Computed values

[r2SCAN with semicore states] amorphous In-Ga-Zn-O (In:Ga:Zn = 2:2:1), 14 Zn atoms, defect-free, quenched sample 7 (remark: such values missed their lab check; a learned potential made the glass): mean size of the quadrupole coupling C_Q of ⁶⁷Zn (over all) = 21.2 MHz, mean size of the quadrupole coupling C_Q of ⁶⁷Zn (over the 11 bonded to 4 O) = 19.0 MHz